formula; symmetry; functional; result
CoIr3Ni; Cm; r²SCAN; "average distance between Ir and its 12 nearest neighbours 2.638 angstrom; average distance between Co and its 12 nearest neighbours 2.631 angstrom"
IrRh₃Cu; Cm, monoclinic; r²SCAN; "average distance between Ir and its 12 nearest neighbours 2.666 angstrom; average distance between Rh and its 12 nearest neighbours 2.670 angstrom"
Ta₄NiIr₇; C2/m, monoclinic; r²SCAN; "average distance between Ir and its 12 nearest neighbours 2.765 angstrom; average distance between Ni and its 12 nearest neighbours 2.727 angstrom"
Ir2RhCo2; Cmcm; PBEsol; average distance between Ir and its 12 nearest neighbours 2.606 angstrom